DFT results

CuSn₄ (Ccce), (010)-plane biaxial strain: +1.5%
functional: GGA-PBE
direction-averaged in-plane stress σ_ip (positive for tension): 1.165 GPa

ZnIr (Pm-3m)
functional: PET-OMat-S (machine-learned potential)
isotropic aggregate V_P: 4.550 km/s
transverse wave speed c_T in a polycrystalline solid: 2.348 km/s
Debye temperature (elastic): 325.0 K

HfAuTeSe (R3m), at p = 8 GPa
functional: MACE-MPA-0 (machine-learned potential)
volume: 21.4 A^3/atom

ordered In₀.₅Ga₀.₅S₀.₅Se₀.₅, two-dimensional crystal
functional: PBE+D3(BJ)
minimum optical phonon frequency ω_min at the Γ point (imaginary modes negative): 48.84 cm^-1